crystal	symmetry	theory	remark	result
Cu3CsTe3	Pm-3n, cubic	r²SCAN+rVV10	-	volume 27 Å³ per atom
Li2PoF6	P-31m, trigonal	r2SCAN meta-GGA	-	electronic permittivity 2.55; lowest optical vibration at Γ 84 cm⁻¹; highest vibration at Γ, with the longitudinal shift 559 cm⁻¹; mean frequency of the polar vibrations 207 cm⁻¹
GaAgCs2F6	Fm-3m, cubic	r²SCAN+rVV10	-	density 5.57 g/cm³; energy above competing phases -34 meV/atom; cohesive energy 4.06 eV/atom
Pd2RhLi3	P-6m2, hexagonal	r2SCAN meta-GGA	the magnetic order is undecided	largest atomic moment 0.18 μB; magnetisation 0.02 T; size of the spin polarisation at Fermi level 12 %; lead of parallel spins over the best other order 2 meV per magnetic atom